| Crystal | Space group | Case | Method | Result | lab value |
|---|---|---|---|---|---|
| KGe3Si2 | C2/m | - | r2SCAN | mass per unit volume 3.97 g/cc; energy above the convex hull of competing phases 98 meV atom⁻¹; cohesive energy per atom 3.64 eV/atom; Fermi-level density of states 0.17 per eV per atom | - |
| Al2Mg3P4 | P-42m | - | r2SCAN | mass per unit volume 2.19 g/cc; energy above the convex hull of competing phases 193 meV atom⁻¹; cohesive energy per atom 3.47 eV/atom | - |
| AlGaLa2O6 | R-3 | - | r2SCAN | mass per unit volume 6.89 g/cc; energy above the convex hull of competing phases 4 meV atom⁻¹; cohesive energy per atom 6.42 eV/atom | - |
| Al2TeO6 | P42/mnm | - | r2SCAN+rVV10 | mass per unit volume 5.36 g/cc; energy above the convex hull of competing phases -131 meV atom⁻¹; cohesive energy per atom 5.46 eV/atom | - |
| BiReO5 | P-1 | - | r2SCAN+rVV10 | mass per unit volume 6.98 g/cc; energy above the convex hull of competing phases -27 meV atom⁻¹; cohesive energy per atom 5.17 eV/atom | - |
| Li2Ti3N4 | R-3m | - | r2SCAN | mass per unit volume 4.35 g/cc; energy above the convex hull of competing phases 31 meV atom⁻¹; cohesive energy per atom 5.58 eV/atom; Fermi-level density of states 0.29 per eV per atom | - |
| Hf3SiO8 | P-43m | - | r2SCAN | mass per unit volume 9.20 g/cc; cohesive energy per atom 7.43 eV/atom | - |
| LuAsO3 | Pnma | - | r2SCAN | mass per unit volume 7.51 g/cc; energy above the convex hull of competing phases 77 meV atom⁻¹; cohesive energy per atom 5.70 eV/atom | - |
| niobium digermanide (NbGe2) | Pnma | - | r2SCAN | mass per unit volume 7.74 g/cc; energy above the convex hull of competing phases 76 meV atom⁻¹; cohesive energy per atom 4.97 eV/atom; Fermi-level density of states 0.52 per eV per atom | NbGe2 (CrSi2 type, P6222): density 8.295 g/cm³ (X-ray density) |
| Y2Na2B2TeO10 | P21/c | - | r2SCAN | mass per unit volume 4.32 g/cc; cohesive energy per atom 5.79 eV/atom | density 4.339 g/cm³ (calculated from X-ray cell, X-ray diffraction) |
| Zn2HgMgSe4 | I-42m | - | r2SCAN+rVV10 | mass per unit volume 5.62 g/cc; energy above the convex hull of competing phases 29 meV atom⁻¹; cohesive energy per atom 2.91 eV/atom | - |
| CaAs2O6 | C2/c | - | r2SCAN | mass per unit volume 3.50 g/cc; energy above the convex hull of competing phases 77 meV atom⁻¹; cohesive energy per atom 4.62 eV/atom | - |
| orthorhombic SRO | - | - | PBEsol | mass per unit volume 6.66 g/cc; energy above the convex hull of competing phases -23 meV atom⁻¹ | density 6518 kg/m³, or 6.518 g/cm³ (orthorhombic perovskite) |
| NaCsTeOF6 | Cmc21 | - | r2SCAN | mass per unit volume 4.10 g/cc; energy above the convex hull of competing phases 28 meV atom⁻¹; cohesive energy per atom 3.59 eV/atom | - |
| C49 hafnium disilicide | Cmcm | - | r2SCAN | mass per unit volume 8.02 g/cc; cohesive energy per atom 5.79 eV/atom; Fermi-level density of states 0.21 per eV per atom | density 8.03 g/cm³ (theoretical density) |
| TaHf2CsS6 | P63/mcm | - | r2SCAN | mass per unit volume 4.97 g/cc; energy above the convex hull of competing phases 55 meV atom⁻¹; cohesive energy per atom 5.55 eV/atom; Fermi-level density of states 0.37 per eV per atom | - |
| Sc3Zr6Hg4B16 | C2/m | - | r2SCAN | mass per unit volume 7.58 g/cc; energy above the convex hull of competing phases 18 meV atom⁻¹; cohesive energy per atom 5.95 eV/atom; Fermi-level density of states 0.20 per eV per atom | - |
| MnTa15O41 | C2 | - | r2SCAN | mass per unit volume 7.20 g/cc; energy above the convex hull of competing phases 22 meV atom⁻¹; cohesive energy per atom 7.12 eV/atom | - |
| Re2V2Nb4H | Imm2 | no spin | r2SCAN | mass per unit volume 10.74 g/cc; cohesive energy per atom 5.95 eV/atom; Fermi-level density of states 0.571 per eV per atom | - |
| VGd4O4Se4 | C2/m | - | r2SCAN | mass per unit volume 6.96 g/cc; energy above the convex hull of competing phases -3 meV atom⁻¹; cohesive energy per atom 6.01 eV/atom | - |
| BeZn2Se3 | Cmc21 | - | r2SCAN | mass per unit volume 5.03 g/cc; energy above the convex hull of competing phases 11 meV atom⁻¹; cohesive energy per atom 3.26 eV/atom | - |
| aluminum fluoride (AlF3) | R-3 | - | r2SCAN | mass per unit volume 3.03 g/cc; energy above the convex hull of competing phases 142 meV atom⁻¹; cohesive energy per atom 5.28 eV/atom | AlF3 (R-3c): cohesive energy 5.35 eV per atom (heats of formation); AlF3 (trigonal, R-3c): density 3.1 g/cm³ |
| Na6Ca(SO4)4 | P-1 | - | r2SCAN+rVV10 | mass per unit volume 2.80 g/cc; energy above the convex hull of competing phases 28 meV atom⁻¹; cohesive energy per atom 4.54 eV/atom | - |
| Y4N2Te3 | Pnnm | - | r2SCAN | mass per unit volume 5.44 g/cc; energy above the convex hull of competing phases 80 meV atom⁻¹; cohesive energy per atom 5.39 eV/atom | - |
| NaHf6TaC6Bi2 | P-3m1 | - | r2SCAN | mass per unit volume 11.98 g/cc; energy above the convex hull of competing phases 62 meV atom⁻¹; cohesive energy per atom 6.95 eV/atom; Fermi-level density of states 0.27 per eV per atom | - |
| Hf4Pb2C3 | C2/m | no spin | r2SCAN | mass per unit volume 12.34 g/cc; cohesive energy per atom 6.77 eV/atom; Fermi-level density of states 0.298 per eV per atom | - |
| Zn16Mg5Li4Se21Cl4 | I-4m2 | - | r2SCAN | mass per unit volume 4.27 g/cc; energy above the convex hull of competing phases 55 meV atom⁻¹; cohesive energy per atom 3.05 eV/atom | - |
| CuSi2O5H | P-1 | - | r2SCAN+U+rVV10 | mass per unit volume 3.03 g/cc | - |
| RbGa3O5 | P212121 | - | r2SCAN | mass per unit volume 4.64 g/cc; energy above the convex hull of competing phases 27 meV atom⁻¹; cohesive energy per atom 4.64 eV/atom | - |
| Rb2HfO4 | C2/c | no spin | r2SCAN | mass per unit volume 5.48 g/cc; cohesive energy per atom 5.08 eV/atom | - |
| Nb3BaO6 | P6322 | - | r2SCAN | mass per unit volume 5.66 g/cc; energy above the convex hull of competing phases 24 meV atom⁻¹; cohesive energy per atom 6.70 eV/atom; Fermi-level density of states 0.21 per eV per atom | - |
| GaZr4Si7 | Imm2 | - | r2SCAN | mass per unit volume 5.17 g/cc; energy above the convex hull of competing phases -1 meV atom⁻¹; cohesive energy per atom 5.52 eV/atom; Fermi-level density of states 0.21 per eV per atom | - |